At the PET-OMat-S (machine-learned potential) level, Rh4AgPt3 [P2/m, no. 10] shows a volume of 15.0 Å³/atom. According to BEEF-vdW, Ni3Co4Ag [P3m1, no. 156] (-0.75% biaxial strain in the (0001) plane) has a density of states within about 0.2 eV of the Fermi level of 1.111 states/eV per atom, a spin polarisation near the Fermi level of -71.53 %, a largest spin moment on one atom of 1.735 μB, an energy relative to the unstrained cell of 1.678 meV/atom and a mean in-plane stress, positive in tension of -2.967 GPa. At the WC level, SnHf3C4 [Pm, no. 6] (on the lattice of Ge3SnC4) shows a density of states within about 0.2 eV of the Fermi level of 0.529 states/eV per atom. According to BLYP, Al5Ni2Zr [I4/mmm, no. 139] has a volume of 15.5 Å³/atom.